DFT results

ordered PbSe0.5Te0.5 (Pmm2, no. 25), +2.4% [010] uniaxial strain | PET-MAD-S 1.6 (machine-learned potential) | strain energy 4.966 meV per atom | uniaxial tensile stress (negative in compression) 1.955 GPa
Zr2HfC3 (P3m1, no. 156), (0001) biaxial strain, ε = -0.8% | SevenNet-l3i5 (machine-learned potential) | strain energy 1.393 meV per atom | ⟨σ_∥⟩ (tension positive) -1.706 GPa
VRb2Cl3F (Immm, no. 71), +2.4% axial strain along [001] at fixed cross-section | CHGNet 0.3.0 (machine-learned potential) (remark: not the ground state) | strain energy 1.009 meV per atom | uniaxial tensile stress (negative in compression) 0.438 GPa
AlGa3As2Sb2 (P3m1, no. 156), (11-20) biaxial strain, ε = -1% | GGA-PBEsol | strain energy 1.808 meV per atom | ⟨σ_∥⟩ (tension positive) -1.174 GPa
GaAlIn4N6 (Pm, no. 6), -1% [100] uniaxial strain | r²SCAN | strain energy 0.829 meV per atom | uniaxial tensile stress (negative in compression) -1.893 GPa
Al2InNAs2 (P3m1, no. 156), (0001) biaxial strain, ε = -1.5% | PET-OMat-S (machine-learned potential) | strain energy 5.017 meV per atom | ⟨σ_∥⟩ (tension positive) -2.620 GPa
SrCa2LaNi (P4/mmm), -0.75% biaxial strain in the (100) plane | SevenNet-l3i5 (machine-learned potential) | strain energy 0.720 meV per atom | ⟨σ_∥⟩ (tension positive) -0.428 GPa
ordered Mg0.5Zn0.5S (P-4m2, no. 115), (001) biaxial strain, ε = -1% | GGA-PBEsol | strain energy 1.105 meV per atom | ⟨σ_∥⟩ (tension positive) -0.719 GPa